Computed values

r2SCAN run on Zr3Co3Ga3H2 [P-62m] finished: atomic volume = 13 Å³/atom
r2SCAN+U, with Eu²⁺ and U = 5 eV run on rhombohedral NaEu2Cu2P3 [R-3m, rhombohedral], U: 5, valence: 2 finished: position of the highest occupied 4f level (r2SCAN+U) = -0.7 eV, r2SCAN+U energy of the lowest unoccupied 4f state = 9.0 eV
r2SCAN+rVV10 run on LiOH [P1], species: H2O, start: crystal finished: total releasable H2O content by weight = 37.6 %
r2SCAN+U run on tetragonal Ba4CoO5 [P4/nmm, tetragonal] finished: formation energy = -2.5 eV atom⁻¹
HSEsol run on Na2GeN2 [I-42d] finished: atomic volume = 12 Å³/atom
r2SCAN+U run on triclinic NaCo2(SeO4)2(OH)2 [P-1, triclinic] finished: mass density = 4.01 g/cc, formation energy with respect to competing phases = 25 meV atom⁻¹
PBE run on trigonal NaLiSiF6 [P-31c, trigonal] finished: formation energy = -3.1 eV atom⁻¹
optB86b-vdW run on trigonal bismuth tellurium bromide (BiTeBr) [P3m1, trigonal] finished: atomic volume = 35 Å³/atom
r2SCAN run on rhombohedral ordered Zr0.2Ti0.8C [R-3m, rhombohedral] finished: mass density = 5.30 g/cc, formation energy with respect to competing phases = 46 meV atom⁻¹, cohesion energy = 7.19 eV atom⁻¹, DOS(E_F) = 0.13 per eV per atom
r2SCAN run on orthorhombic ordered FeSb0.5As0.5 [Pmmn, orthorhombic] finished: atomic volume = 17 Å³/atom
r2SCAN run on BaZnGe [P63/mmc] finished: compression modulus = 46 GPa
r2SCAN+D4 run on orthorhombic aluminum oxide bromide (AlOBr) [Pca2_1, orthorhombic] finished: mass density = 3.38 g/cc, formation energy with respect to competing phases = 24 meV atom⁻¹